Mn3GeC [Pm-3m, No. 221], point defect Sn_Ge, 1 in 7 by DFT-PBEsol => substitution energy 0.24 eV
Ta2Co [I4/mcm, No. 140], point defect In_Ta, 1 in 16 by DFT-PBEsol => substitution energy 1.03 eV
Sc3Fe2Co7 [R-3m, No. 166], point defect Cu_Fe, 1 in 6 by SOGGA (remark: doubtful: it includes the strain energy of another functional's geometry) => substitution energy 0.26 eV
VPt14Zn [P4/mmm, No. 123], point defect Pd_Pt (site 1 of 5), 1 in 28 by hybrid DFT (HSE06) (remark: doubtful: it includes the strain energy of another functional's geometry) => substitution energy -0.29 eV
ZrNiGe [P4/nmm, No. 129], point defect Bi_Ge, 1 in 8 by DFT (LDA) (remark: doubtful: it includes the strain energy of another functional's geometry) => substitution energy 1.71 eV
CaCu2P2 [I4/mmm, No. 139], point defect As_P, 1 in 18 by BEEF-vdW (remark: doubtful: it includes the strain energy of another functional's geometry) => substitution energy 0.24 eV
SrHfO3 [Cmcm], Re substituting for Sr (8-fold site), 1 in 8 by MACE-MPA-0+D3(BJ) (machine-learned potential) (remark: doubtful: the cell's symmetry or starting geometry may have kept it from a lower structure) => substitution energy 9.12 eV
Cd2HgZnTe4 [Amm2, No. 38], point defect Cu_Zn, 1 in 4 by r2SCAN+D3(BJ)-ATM (remark: doubtful) => substitution energy 1.27 eV